Formula, Space group, Case, Method, Remark, Surface energy per unit area [J m-2]
TmHgO, P4/nmm, (101)-oriented surface, r2SCAN meta-GGA, -, 0.9
pyrite-type NiAs2, Pa-3, "(111) surface, no spin", r2SCAN meta-GGA, -, 1.1
MnFe8, R-3, (3-1-21) surface, r2SCAN meta-GGA, -, 2.4
K2BaSnTe4, I-42m, (100)-oriented surface, r2SCAN meta-GGA, -, 0.2
AgInTeS, I2_12_12_1, (011)-oriented surface, r2SCAN meta-GGA, -, 0.3
Li3MgZn, Cmcm, (151) surface, r2SCAN meta-GGA, -, 0.7
PrMgGa3, Cmcm, (010) surface, r2SCAN meta-GGA, -, 0.8
molybdenum hexafluoride, Pnma, (101)-oriented surface, r2SCAN+rVV10, -, 0.1
MnGeF6, Fm-3m, (100)-oriented surface, r2SCAN+U, -, 0.4
K3SiTe3, C2/m, (010) surface, r2SCAN+rVV10, -, 0.3
RbMgBO3, P2_13, (100)-oriented surface, r2SCAN meta-GGA, -, 0.7
In4GeS4, Pa-3, (111) surface, r2SCAN meta-GGA, may be polar, 0.7
V8Ni, I4/mmm, "(101)-oriented surface, NSP calculation", r2SCAN meta-GGA, -, 2.9
BaAuZn2Ge, I4mm, (001) surface, r2SCAN meta-GGA, -, 0.8
NbAsO5, C2/c, (010) surface, r2SCAN+rVV10, -, 1.0
SrZnOSe, P6_3mc, (11-20)-oriented surface, r2SCAN meta-GGA, -, 0.7